Relaxed structures from a DFT study of Ti at the Σ9 (221)[1-10] symmetric tilt grain boundary in fcc Ir

They can include metastable forms and reference structures, such as a clean host or a free molecule. Learned potentials proposed many of the starting structures, and made any amorphous part.

A periodic cell (Ir151Ti), relaxed in r2SCAN with the first 24 atoms held:
152
Lattice="5.4376 8.1564 0 -5.4376 8.1564 0 0 0 24.9579" pbc="T T T"
Ir -3.399 6.175 0.545
Ir -0.68 6.175 0.545
Ir 2.039 6.175 0.545
Ir -0.68 14.331 0.545
Ir -4.758 8.354 1.165
Ir -2.039 8.355 1.165
Ir 0.68 8.355 1.165
Ir 3.399 8.355 1.165
Ir -0.68 2.534 1.722
Ir -3.399 10.689 1.722
Ir -0.68 10.69 1.722
Ir 2.039 10.69 1.722
Ir -2.039 6.612 23.236
Ir 0.68 6.612 23.236
Ir 3.399 6.612 23.236
Ir 0.68 14.768 23.236
Ir -0.68 4.277 23.792
Ir 2.039 4.277 23.792
Ir -0.68 12.433 23.792
Ir 2.039 12.433 23.792
Ir 0.68 2.096 24.413
Ir -2.039 10.253 24.413
Ir 0.68 10.253 24.413
Ir 3.399 10.253 24.413
Ir -2.039 4.754 2.401
Ir 0.68 4.753 2.395
Ir -2.039 12.911 2.405
Ir 0.679 12.909 2.395
Ir -3.404 7.016 3.057
Ir -0.674 7.016 3.057
Ir 2.04 7.022 3.053
Ir -0.68 15.178 3.054
Ir 0.682 1.139 3.681
Ir -2.039 9.293 3.664
Ir 0.678 9.296 3.681
Ir 3.398 9.295 3.679
Ir -0.678 3.393 4.308
Ir 2.041 3.395 4.308
Ir 2.037 11.55 4.308
Ir -0.682 11.551 4.308
Ir -2.039 5.663 4.978
Ir 0.671 5.667 4.956
Ir 3.398 5.655 4.977
Ir 0.688 13.824 4.956
Ir -3.395 7.945 5.605
Ir -0.682 7.945 5.604
Ir 2.036 7.942 5.606
Ir 4.761 7.941 5.606
Ir 0.691 2.035 6.245
Ir -2.038 10.2 6.248
Ir 0.67 10.192 6.245
Ir 3.399 10.188 6.244
Ir -0.676 4.274 6.877
Ir 2.045 4.275 6.888
Ir -0.685 12.433 6.887
Ir 2.036 12.431 6.878
Ir 0.69 6.538 7.495
Ir -2.038 6.563 7.504
Ir 3.4 6.556 7.505
Ir 0.671 14.695 7.496
Ir -3.383 8.85 8.172
Ir -0.692 8.848 8.171
Ir 2.033 8.83 8.174
Ir 4.765 8.83 8.174
Ir 0.692 2.927 8.8
Ir 0.667 11.085 8.801
Ir 3.399 11.085 8.805
Ti -2.04 11.067 8.886
Ir -3.405 5.206 9.419
Ir -0.674 5.206 9.419
Ir 2.044 5.197 9.416
Ir -0.685 13.353 9.415
Ir -4.752 7.483 10.073
Ir -2.039 7.475 10.068
Ir 0.674 7.482 10.073
Ir 3.399 7.472 10.065
Ir -0.682 1.531 10.766
Ir -3.394 9.671 10.759
Ir -0.684 9.671 10.759
Ir 2.042 9.689 10.764
Ir -2.039 3.876 11.3
Ir 0.691 3.878 11.308
Ir -2.038 12.028 11.322
Ir 0.669 12.035 11.308
Ir -3.401 6.055 11.929
Ir -0.678 6.055 11.929
Ir 2.041 6.062 11.931
Ir -0.683 14.219 11.931
Ir 0.68 1.998 13.027
Ir -2.038 10.134 13.021
Ir 0.681 10.155 13.027
Ir 3.4 10.151 13.025
Ir -3.401 7.962 13.639
Ir -0.677 7.963 13.639
Ir 2.039 7.97 13.637
Ir 4.758 7.971 13.636
Ir -2.041 5.63 14.197
Ir 0.679 5.628 14.198
Ir 3.396 5.637 14.204
Ir 0.677 13.784 14.197
Ir -0.679 3.408 14.884
Ir 2.041 3.406 14.88
Ir -0.683 11.563 14.88
Ir 2.037 11.564 14.884
Ir 0.68 1.139 15.533
Ir -2.04 9.294 15.531
Ir 0.678 9.296 15.533
Ir 3.398 9.296 15.532
Ir -3.399 7.02 16.157
Ir -0.68 7.02 16.156
Ir 2.038 7.023 16.155
Ir -0.679 15.179 16.155
Ir -2.039 4.765 16.781
Ir 0.68 4.766 16.784
Ir -2.039 12.923 16.783
Ir 0.679 12.922 16.784
Ir -0.68 2.496 17.453
Ir -3.398 10.652 17.453
Ir -0.68 10.652 17.453
Ir 2.039 10.652 17.453
Ir -4.758 8.367 18.081
Ir -2.04 8.367 18.08
Ir 0.679 8.367 18.081
Ir 3.398 8.367 18.081
Ir -3.399 6.121 18.717
Ir -0.679 6.121 18.717
Ir 2.039 6.121 18.718
Ir -0.68 14.278 18.718
Ir -2.039 3.875 19.354
Ir 0.68 3.875 19.354
Ir -2.039 12.031 19.354
Ir 0.68 12.031 19.354
Ir -0.68 1.589 19.981
Ir -3.399 9.746 19.982
Ir -0.68 9.746 19.981
Ir 2.039 9.745 19.981
Ir -4.758 7.477 20.654
Ir -2.04 7.477 20.651
Ir 0.679 7.478 20.653
Ir 3.398 7.478 20.653
Ir -3.399 5.221 21.279
Ir -0.68 5.221 21.279
Ir 2.039 5.221 21.279
Ir -0.681 13.377 21.279
Ir 0.68 2.946 21.901
Ir -2.039 11.102 21.901
Ir 0.68 11.102 21.901
Ir 3.399 11.102 21.901
Ir -3.397 8.837 22.554
Ir -0.679 8.837 22.554
Ir 2.04 8.837 22.554
Ir 4.759 8.837 22.554

A periodic cell (Ir151Ti), relaxed in r2SCAN with the first 24 atoms held:
152
Lattice="5.4376 8.1564 0 -5.4376 8.1564 0 0 0 24.9579" pbc="T T T"
Ir -3.399 6.175 0.545
Ir -0.68 6.175 0.545
Ir 2.039 6.175 0.545
Ir -0.68 14.331 0.545
Ir -4.758 8.354 1.165
Ir -2.039 8.355 1.165
Ir 0.68 8.355 1.165
Ir 3.399 8.355 1.165
Ir -0.68 2.534 1.722
Ir -3.399 10.689 1.722
Ir -0.68 10.69 1.722
Ir 2.039 10.69 1.722
Ir -2.039 6.612 23.236
Ir 0.68 6.612 23.236
Ir 3.399 6.612 23.236
Ir 0.68 14.768 23.236
Ir -0.68 4.277 23.792
Ir 2.039 4.277 23.792
Ir -0.68 12.433 23.792
Ir 2.039 12.433 23.792
Ir 0.68 2.096 24.413
Ir -2.039 10.253 24.413
Ir 0.68 10.253 24.413
Ir 3.399 10.253 24.413
Ir -2.04 4.755 2.401
Ir 0.68 4.757 2.399
Ir -2.04 12.911 2.403
Ir 0.678 12.914 2.399
Ir -3.398 7.02 3.055
Ir -0.68 7.02 3.055
Ir 2.04 7.021 3.055
Ir -0.68 15.178 3.056
Ir 0.678 1.141 3.674
Ir -2.04 9.293 3.689
Ir 0.681 9.298 3.674
Ir 3.398 9.297 3.678
Ir -0.679 3.397 4.304
Ir 2.037 3.398 4.304
Ir -0.68 11.555 4.304
Ir 2.036 11.554 4.304
Ir -2.04 5.663 4.972
Ir 0.68 5.663 4.97
Ir 3.397 5.664 4.983
Ir 0.677 13.819 4.97
Ir -3.404 7.946 5.606
Ir -0.674 7.947 5.605
Ir 2.04 7.951 5.6
Ir 4.757 7.95 5.601
Ir 0.683 2.042 6.239
Ir -2.039 10.193 6.221
Ir 0.675 10.199 6.239
Ir 3.398 10.197 6.239
Ir -0.678 4.287 6.874
Ir 2.044 4.283 6.887
Ir -0.686 12.44 6.888
Ir 2.036 12.444 6.874
Ir -2.038 6.579 7.5
Ir 0.674 6.577 7.49
Ir 3.4 6.564 7.512
Ir 0.687 14.734 7.491
Ir 2.037 8.838 8.172
Ir 4.759 8.839 8.173
Ir -3.393 8.852 8.174
Ir -0.685 8.851 8.175
Ir 0.688 2.943 8.805
Ir 0.671 11.1 8.806
Ir 3.398 11.093 8.807
Ir -2.041 11.108 8.86
Ir -3.4 5.218 9.413
Ir -0.68 5.216 9.412
Ir 2.053 5.201 9.446
Ir -0.695 13.357 9.448
Ir -4.753 7.472 10.054
Ir -2.04 7.484 10.07
Ir 0.673 7.472 10.053
Ir 3.398 7.468 10.08
Ir -0.673 1.54 10.76
Ir -3.403 9.723 10.754
Ir -0.676 9.722 10.756
Ir 2.034 9.696 10.759
Ir -2.04 3.888 11.326
Ir 0.664 3.87 11.288
Ir 0.694 12.027 11.289
Ti -2.039 12.129 11.527
Ir -3.4 6.062 11.92
Ir -0.679 6.062 11.919
Ir 2.016 6.097 11.93
Ir -0.659 14.255 11.93
Ir 0.693 1.97 13.019
Ir -2.039 10.078 13.008
Ir 0.668 10.128 13.019
Ir 3.399 10.132 13.024
Ir -3.411 7.928 13.659
Ir -0.669 7.927 13.658
Ir 2.046 7.97 13.664
Ir 4.75 7.97 13.665
Ir -2.042 5.605 14.186
Ir 0.676 5.619 14.2
Ir 3.396 5.613 14.163
Ir 0.679 13.773 14.198
Ir -0.677 3.393 14.88
Ir 2.047 3.394 14.861
Ir 2.033 11.549 14.882
Ir -0.691 11.551 14.861
Ir 0.684 1.132 15.538
Ir -2.04 9.274 15.539
Ir 0.674 9.288 15.537
Ir 3.398 9.298 15.549
Ir -3.399 7.004 16.16
Ir -0.68 7.004 16.16
Ir 2.039 7.011 16.159
Ir -0.681 15.167 16.159
Ir -2.04 4.752 16.783
Ir 0.685 4.753 16.781
Ir -2.04 12.915 16.774
Ir 0.674 12.909 16.781
Ir -3.396 10.647 17.45
Ir -0.682 10.647 17.45
Ir -0.678 2.488 17.454
Ir 2.037 10.645 17.454
Ir -4.757 8.359 18.081
Ir -2.04 8.357 18.081
Ir 0.677 8.359 18.081
Ir 3.398 8.359 18.084
Ir -3.4 6.11 18.718
Ir -0.679 6.111 18.718
Ir 2.039 6.114 18.718
Ir -0.68 14.27 18.718
Ir -2.039 3.869 19.357
Ir 0.681 3.869 19.355
Ir -2.039 12.027 19.353
Ir 0.678 12.026 19.356
Ir -0.68 1.584 19.982
Ir -3.4 9.74 19.98
Ir -0.68 9.739 19.98
Ir 2.038 9.74 19.982
Ir -4.759 7.472 20.653
Ir -2.04 7.472 20.651
Ir 0.679 7.472 20.652
Ir 3.398 7.472 20.653
Ir -3.4 5.217 21.28
Ir -0.68 5.216 21.28
Ir 2.039 5.218 21.28
Ir -0.681 13.374 21.281
Ir 0.68 2.943 21.901
Ir -2.039 11.099 21.899
Ir 0.68 11.099 21.9
Ir 3.399 11.099 21.901
Ir -3.397 8.834 22.552
Ir -0.68 8.835 22.552
Ir 2.04 8.835 22.555
Ir 4.759 8.835 22.554

A periodic cell (Ir151Ti), relaxed in r2SCAN with the first 24 atoms held:
152
Lattice="5.4376 8.1564 0 -5.4376 8.1564 0 0 0 24.9579" pbc="T T T"
Ir -3.399 6.175 0.545
Ir -0.68 6.175 0.545
Ir 2.039 6.175 0.545
Ir -0.68 14.331 0.545
Ir -4.758 8.354 1.165
Ir -2.039 8.355 1.165
Ir 0.68 8.355 1.165
Ir 3.399 8.355 1.165
Ir -0.68 2.534 1.722
Ir -3.399 10.689 1.722
Ir -0.68 10.69 1.722
Ir 2.039 10.69 1.722
Ir -2.039 6.612 23.236
Ir 0.68 6.612 23.236
Ir 3.399 6.612 23.236
Ir 0.68 14.768 23.236
Ir -0.68 4.277 23.792
Ir 2.039 4.277 23.792
Ir -0.68 12.433 23.792
Ir 2.039 12.433 23.792
Ir 0.68 2.096 24.413
Ir -2.039 10.253 24.413
Ir 0.68 10.253 24.413
Ir 3.399 10.253 24.413
Ir -2.039 4.756 2.405
Ir 0.679 4.755 2.404
Ir -2.04 12.911 2.418
Ir 0.68 12.912 2.403
Ir -3.399 7.021 3.056
Ir -0.68 7.021 3.056
Ir 2.039 7.021 3.056
Ir -0.679 15.177 3.055
Ir 0.679 1.136 3.675
Ir -2.039 9.293 3.679
Ir 0.681 9.292 3.675
Ir 3.398 9.294 3.685
Ir -0.682 3.393 4.306
Ir 2.032 3.388 4.31
Ir -0.674 11.545 4.309
Ir 2.04 11.549 4.306
Ir -2.04 5.661 4.978
Ir 0.681 5.665 4.979
Ir 3.398 5.654 4.95
Ir 0.676 13.821 4.98
Ir -3.4 7.946 5.606
Ir -0.677 7.946 5.606
Ir 2.042 7.946 5.61
Ir 4.756 7.945 5.61
Ir 0.689 2.04 6.226
Ir -2.039 10.194 6.245
Ir 0.671 10.196 6.226
Ir 3.399 10.188 6.243
Ir -0.676 4.276 6.88
Ir 2.044 4.287 6.884
Ir -0.684 12.443 6.883
Ir 2.035 12.432 6.88
Ir -2.038 6.561 7.509
Ir 0.687 6.565 7.512
Ir 3.399 6.578 7.518
Ir 0.674 14.721 7.512
Ir -3.402 8.828 8.176
Ir -0.676 8.827 8.177
Ir 2.052 8.814 8.201
Ir 4.747 8.815 8.201
Ir 0.674 2.914 8.793
Ir -2.039 11.081 8.8
Ir 0.684 11.069 8.793
Ir 3.398 11.074 8.805
Ir -3.402 5.202 9.423
Ir -0.675 5.201 9.424
Ir 2.058 5.235 9.427
Ir -0.698 13.391 9.426
Ir -4.745 7.462 10.073
Ir -2.04 7.467 10.083
Ir 0.666 7.461 10.073
Ti 3.398 7.486 10.188
Ir -0.684 1.551 10.748
Ir 2.043 9.708 10.749
Ir -3.403 9.685 10.757
Ir -0.673 9.686 10.756
Ir -2.039 3.877 11.305
Ir 0.685 3.876 11.299
Ir -2.04 12.027 11.294
Ir 0.674 12.032 11.299
Ir -3.404 6.044 11.939
Ir -0.675 6.044 11.94
Ir 2.048 5.997 11.956
Ir -0.689 14.154 11.955
Ir 0.683 1.991 13.021
Ir -2.038 10.145 13.019
Ir 0.678 10.148 13.021
Ir 3.4 10.149 13.024
Ir -3.401 7.966 13.634
Ir -0.679 7.965 13.635
Ir 2.045 7.966 13.617
Ir 4.752 7.965 13.618
Ir -2.041 5.634 14.208
Ir 0.671 5.643 14.227
Ir 3.397 5.63 14.215
Ir 0.686 13.8 14.227
Ir -0.681 3.405 14.879
Ir 2.036 3.404 14.881
Ir -0.679 11.56 14.881
Ir 2.038 11.561 14.88
Ir 0.676 1.138 15.529
Ir -2.041 9.296 15.531
Ir 0.682 9.293 15.529
Ir 3.397 9.295 15.529
Ir -3.398 7.025 16.159
Ir -0.681 7.026 16.159
Ir 2.039 7.026 16.154
Ir -0.681 15.182 16.154
Ir -2.039 4.764 16.784
Ir 0.679 4.764 16.784
Ir -2.039 12.92 16.782
Ir 0.68 12.921 16.784
Ir -0.68 2.495 17.453
Ir -3.399 10.652 17.453
Ir -0.68 10.652 17.452
Ir 2.039 10.652 17.453
Ir -4.759 8.369 18.082
Ir -2.04 8.368 18.08
Ir 0.679 8.368 18.082
Ir 3.398 8.369 18.081
Ir -3.399 6.122 18.718
Ir -0.68 6.122 18.718
Ir 2.039 6.122 18.717
Ir -0.681 14.279 18.716
Ir -2.039 3.875 19.355
Ir 0.679 3.875 19.354
Ir -2.039 12.03 19.354
Ir 0.68 12.031 19.354
Ir -0.68 1.59 19.982
Ir -3.399 9.747 19.982
Ir -0.68 9.747 19.982
Ir 2.038 9.747 19.982
Ir -4.759 7.478 20.653
Ir -2.04 7.479 20.652
Ir 0.679 7.478 20.653
Ir 3.398 7.478 20.652
Ir -3.4 5.222 21.278
Ir -0.68 5.222 21.279
Ir 2.038 5.221 21.277
Ir -0.681 13.377 21.277
Ir 0.68 2.946 21.902
Ir -2.039 11.102 21.902
Ir 0.68 11.103 21.902
Ir 3.399 11.103 21.902
Ir -3.398 8.837 22.554
Ir -0.679 8.837 22.554
Ir 2.04 8.837 22.554
Ir 4.759 8.837 22.554

A periodic cell (Ir151Ti), relaxed in r2SCAN with the first 24 atoms held:
152
Lattice="5.4376 8.1564 0 -5.4376 8.1564 0 0 0 24.9579" pbc="T T T"
Ir -3.399 6.175 0.545
Ir -0.68 6.175 0.545
Ir 2.039 6.175 0.545
Ir -0.68 14.331 0.545
Ir -4.758 8.354 1.165
Ir -2.039 8.355 1.165
Ir 0.68 8.355 1.165
Ir 3.399 8.355 1.165
Ir -0.68 2.534 1.722
Ir -3.399 10.689 1.722
Ir -0.68 10.69 1.722
Ir 2.039 10.69 1.722
Ir -2.039 6.612 23.236
Ir 0.68 6.612 23.236
Ir 3.399 6.612 23.236
Ir 0.68 14.768 23.236
Ir -0.68 4.277 23.792
Ir 2.039 4.277 23.792
Ir -0.68 12.433 23.792
Ir 2.039 12.433 23.792
Ir 0.68 2.096 24.413
Ir -2.039 10.253 24.413
Ir 0.68 10.253 24.413
Ir 3.399 10.253 24.413
Ir -2.041 4.757 2.402
Ir 0.68 4.757 2.403
Ir -2.041 12.915 2.401
Ir 0.68 12.914 2.401
Ir -3.398 7.021 3.053
Ir -0.679 7.022 3.056
Ir 2.04 7.021 3.053
Ir -0.679 15.178 3.06
Ir 0.677 1.144 3.676
Ir -2.042 9.297 3.682
Ir 0.681 9.297 3.681
Ir 3.4 9.3 3.676
Ir -0.681 3.399 4.306
Ir 2.039 3.4 4.309
Ir -0.681 11.548 4.288
Ir 2.037 11.557 4.308
Ir -2.042 5.667 4.976
Ir 0.681 5.668 4.977
Ir 3.4 5.668 4.976
Ir 0.677 13.825 4.976
Ir 4.758 7.95 5.604
Ir -3.387 7.962 5.586
Ir -0.679 7.957 5.606
Ir 2.029 7.963 5.586
Ir 0.682 2.039 6.245
Ir -2.036 10.203 6.245
Ir 0.678 10.201 6.243
Ir 3.396 10.196 6.244
Ir -0.679 4.288 6.878
Ir 2.047 4.29 6.881
Ir 2.031 12.446 6.882
Ir -0.68 12.457 6.898
Ir -2.04 6.574 7.5
Ir 0.682 6.573 7.5
Ir 3.404 6.568 7.517
Ir 0.676 14.725 7.516
Ir -3.411 8.819 8.168
Ir -0.679 8.845 8.177
Ir 2.05 8.818 8.167
Ir 4.758 8.832 8.178
Ir 0.683 2.935 8.809
Ir -2.033 11.113 8.808
Ir 0.673 11.112 8.807
Ir 3.394 11.091 8.807
Ir -3.41 5.22 9.421
Ir -0.681 5.215 9.418
Ir 2.049 5.219 9.423
Ti -0.68 13.342 9.441
Ir -4.768 7.461 10.07
Ir -2.042 7.486 10.067
Ir 0.682 7.486 10.068
Ir 3.407 7.461 10.07
Ir -0.68 9.728 10.75
Ir -0.68 1.536 10.762
Ir -3.393 9.721 10.756
Ir 2.032 9.721 10.756
Ir -2.033 3.89 11.314
Ir 0.671 3.89 11.316
Ir -2.054 12.054 11.322
Ir 0.693 12.053 11.32
Ir -3.404 6.062 11.927
Ir -0.681 6.067 11.923
Ir 2.043 6.062 11.927
Ir -0.68 14.205 11.935
Ir 0.685 1.982 13.022
Ir -2.029 10.119 13.022
Ir 0.67 10.12 13.023
Ir 3.393 10.139 13.022
Ir -3.403 7.954 13.645
Ir 2.042 7.954 13.645
Ir 4.757 7.966 13.643
Ir -0.681 7.944 13.65
Ir -2.039 5.616 14.194
Ir 0.675 5.617 14.194
Ir 3.393 5.616 14.202
Ir 0.68 13.773 14.203
Ir -0.681 3.395 14.881
Ir 2.039 3.393 14.88
Ir -0.682 11.546 14.882
Ir 2.036 11.549 14.88
Ir 0.678 1.132 15.536
Ir -2.042 9.284 15.536
Ir 0.68 9.283 15.536
Ir 3.397 9.288 15.535
Ir -0.68 15.167 16.15
Ir -3.4 7.01 16.156
Ir -0.681 7.009 16.159
Ir 2.04 7.011 16.156
Ir -2.041 4.755 16.782
Ir 0.68 4.755 16.782
Ir -2.038 12.911 16.782
Ir 0.677 12.911 16.782
Ir -0.68 2.489 17.455
Ir -3.399 10.645 17.454
Ir -0.68 10.644 17.454
Ir 2.038 10.644 17.454
Ir -4.759 8.359 18.08
Ir -2.04 8.359 18.08
Ir 0.679 8.359 18.08
Ir 3.398 8.359 18.08
Ir -3.4 6.114 18.718
Ir -0.68 6.112 18.717
Ir 2.039 6.114 18.717
Ir -0.68 14.271 18.718
Ir -2.039 3.869 19.354
Ir 0.679 3.869 19.355
Ir -2.039 12.025 19.355
Ir 0.679 12.025 19.355
Ir -0.68 1.584 19.982
Ir -3.399 9.74 19.981
Ir -0.68 9.74 19.982
Ir 2.039 9.74 19.981
Ir -4.759 7.473 20.652
Ir -2.04 7.472 20.653
Ir 0.679 7.473 20.653
Ir 3.398 7.473 20.653
Ir -3.4 5.217 21.279
Ir -0.681 5.218 21.279
Ir 2.038 5.217 21.279
Ir -0.68 13.374 21.279
Ir 0.68 2.943 21.901
Ir -2.039 11.099 21.901
Ir 0.68 11.099 21.901
Ir 3.399 11.1 21.901
Ir -3.398 8.835 22.554
Ir -0.679 8.835 22.555
Ir 2.04 8.835 22.554
Ir 4.758 8.835 22.554

A periodic cell (Ir151Ti), relaxed in r2SCAN with the first 24 atoms held:
152
Lattice="5.4376 8.1564 0 -5.4376 8.1564 0 0 0 24.9579" pbc="T T T"
Ir -3.399 6.175 0.545
Ir -0.68 6.175 0.545
Ir 2.039 6.175 0.545
Ir -0.68 14.331 0.545
Ir -4.758 8.354 1.165
Ir -2.039 8.355 1.165
Ir 0.68 8.355 1.165
Ir 3.399 8.355 1.165
Ir -0.68 2.534 1.722
Ir -3.399 10.689 1.722
Ir -0.68 10.69 1.722
Ir 2.039 10.69 1.722
Ir -2.039 6.612 23.236
Ir 0.68 6.612 23.236
Ir 3.399 6.612 23.236
Ir 0.68 14.768 23.236
Ir -0.68 4.277 23.792
Ir 2.039 4.277 23.792
Ir -0.68 12.433 23.792
Ir 2.039 12.433 23.792
Ir 0.68 2.096 24.413
Ir -2.039 10.253 24.413
Ir 0.68 10.253 24.413
Ir 3.399 10.253 24.413
Ir -2.041 4.753 2.399
Ir 0.68 4.753 2.399
Ir -2.039 12.911 2.402
Ir 0.679 12.91 2.403
Ir -3.399 7.019 3.057
Ir -0.68 7.013 3.065
Ir 2.04 7.019 3.056
Ir -0.68 15.178 3.054
Ir 0.681 1.138 3.679
Ir -2.04 9.296 3.678
Ir 0.68 9.296 3.678
Ir 3.398 9.295 3.678
Ir -0.68 3.392 4.302
Ir 2.04 3.391 4.302
Ir -0.68 11.549 4.312
Ir 2.037 11.548 4.302
Ir -2.043 5.657 4.974
Ir 0.68 5.657 4.974
Ir 3.401 5.659 4.976
Ir 0.675 13.816 4.976
Ir -3.399 7.945 5.605
Ir -0.68 7.941 5.581
Ir 2.039 7.945 5.605
Ir 4.758 7.945 5.602
Ir 0.682 2.036 6.242
Ir -2.038 10.193 6.247
Ir 0.679 10.193 6.247
Ir 3.397 10.192 6.241
Ir -0.68 4.282 6.879
Ir 2.027 4.29 6.857
Ir -0.68 12.428 6.888
Ir 2.051 12.446 6.857
Ir -2.036 6.565 7.503
Ir 0.678 6.564 7.502
Ir 3.397 6.56 7.507
Ir 0.683 14.717 7.507
Ir -3.388 8.835 8.178
Ir -0.678 8.844 8.173
Ir 2.03 8.834 8.178
Ir 4.759 8.834 8.175
Ir 0.683 2.928 8.803
Ir 3.395 11.086 8.803
Ir -2.027 11.061 8.856
Ir 0.665 11.061 8.857
Ir -3.415 5.173 9.415
Ir -0.681 5.209 9.423
Ir 2.054 5.173 9.415
Ir -0.68 13.346 9.421
Ir -4.753 7.469 10.071
Ir -2.047 7.477 10.059
Ir 0.689 7.477 10.058
Ir 3.394 7.469 10.072
Ir -0.68 1.534 10.764
Ti -0.68 9.625 10.803
Ir -3.408 9.684 10.764
Ir 2.049 9.684 10.764
Ir -2.044 3.889 11.315
Ir 0.683 3.889 11.315
Ir -2.031 12.043 11.328
Ir 0.671 12.042 11.326
Ir -3.399 6.071 11.93
Ir -0.68 6.082 11.92
Ir 2.038 6.07 11.93
Ir -0.68 14.226 11.931
Ir 0.685 1.99 13.024
Ir -2.048 10.139 13.023
Ir 0.69 10.14 13.022
Ir 3.396 10.147 13.024
Ir -3.398 7.968 13.643
Ir -0.68 7.984 13.63
Ir 2.038 7.969 13.641
Ir 4.757 7.969 13.641
Ir -2.036 5.633 14.193
Ir 0.673 5.633 14.194
Ir 3.397 5.624 14.198
Ir 0.677 13.78 14.199
Ir -0.681 3.409 14.882
Ir 2.027 3.419 14.894
Ir -0.681 11.557 14.869
Ir 2.049 11.575 14.894
Ir 0.681 1.14 15.533
Ir -2.036 9.293 15.533
Ir 0.675 9.294 15.533
Ir 3.396 9.297 15.533
Ir -3.399 7.021 16.155
Ir -0.68 7.017 16.163
Ir 2.039 7.021 16.155
Ir -0.68 15.176 16.155
Ir -2.041 4.765 16.783
Ir 0.681 4.765 16.783
Ir -2.038 12.922 16.784
Ir 0.678 12.921 16.784
Ir -0.68 10.652 17.449
Ir -0.68 2.495 17.454
Ir -3.398 10.651 17.455
Ir 2.038 10.652 17.456
Ir -4.758 8.366 18.081
Ir -2.04 8.366 18.084
Ir 0.679 8.366 18.083
Ir 3.397 8.366 18.081
Ir -3.398 6.121 18.719
Ir -0.68 6.118 18.717
Ir 2.038 6.121 18.719
Ir -0.68 14.277 18.719
Ir -2.04 3.874 19.356
Ir 0.68 3.874 19.355
Ir -2.039 12.03 19.355
Ir 0.679 12.03 19.355
Ir -0.68 1.588 19.982
Ir -3.399 9.745 19.983
Ir -0.68 9.744 19.98
Ir 2.039 9.745 19.983
Ir -4.758 7.477 20.654
Ir -2.041 7.477 20.655
Ir 0.681 7.478 20.654
Ir 3.398 7.477 20.654
Ir -3.4 5.221 21.28
Ir -0.68 5.221 21.276
Ir 2.039 5.221 21.28
Ir -0.68 13.377 21.279
Ir 0.68 2.945 21.901
Ir -2.039 11.101 21.901
Ir 0.681 11.101 21.901
Ir 3.399 11.102 21.901
Ir -3.398 8.837 22.555
Ir -0.679 8.837 22.553
Ir 2.04 8.838 22.555
Ir 4.759 8.837 22.555
